First-principles data

formula  space group  system  functional  remark  result
Ni3Pd2  R-3m  (0001) surface  r²SCAN  -  adsorption energy of O by r2SCAN 1.97 eV; adsorption energy of OOH by r2SCAN 3.95 eV; adsorption energy of O less that of OOH by r2SCAN -1.98 eV
CuMg₄O₅  C2/m  -  the RPA on the spins' coupling (on r2SCAN+U's orbitals)  -  lead of parallel spins by the RPA -55 meV per magnetic atom
ZrAs  R3m  -  GGA-PBEsol  -  net moment 0.00 μB per atom
Mn₈TiSi₁₅O₄₀  P-1  -  r2SCAN+U  the magnetic order is undecided  net moment 0.00 μB per atom
LiBiS₂  Fdd2  -  HSE06 with spin-orbit coupling  -  excess of the least direct gap over the band gap by HSE06 with spin-orbit coupling 0.02 eV; narrowing of HSE06's band gap by spin-orbit coupling 1.00 eV
Mg4TiN4  Cmcm  -  r²SCAN  -  volume 12.2 Å³ per atom
SrSi₄O₉  C2/m  -  r²SCAN  -  energy of formation -3.08 eV per atom
Hf₆C₂N₅  R-3m  no spin  r²SCAN  -  volume 12.1 Å³ per atom
Ti₅Nb₃N₁₀  Amm2  -  r²SCAN  -  shear modulus 172 GPa; Young's modulus 425 GPa
ThNCl  R-3m  -  r2SCAN+rVV10  -  volume 22.0 Å³ per atom
Sc₂HfN₃  P-3m1  neutral vacant N site  r²SCAN  -  change of the net moment by a vacancy 0.00 μB
Ta₇Sb₂Se  Pmm2  -  r²SCAN  -  computed band gap 0.00 eV
KLiSc₂Te₄  Cmcm  (131) face  r2SCAN+rVV10  -  surface energy 0.48 J/m²
V₆WRu  P4/mmm  -  r²SCAN  -  density 9.08 g/cm³; energy above competing phases 10 meV/atom; cohesive energy 5.49 eV/atom; states at Fermi level 0.92 per eV per atom
GaTiV₂N₂  P6₃/mmc  -  r²SCAN  -  net moment 0.00 μB per atom
CdBeO₂  I-42d  -  r²SCAN  -  binding energy of a hydrogen-like donor 44.9 meV; orbital radius of a hydrogen-like donor 14.3 Å; static permittivity that screens a point charge 11.2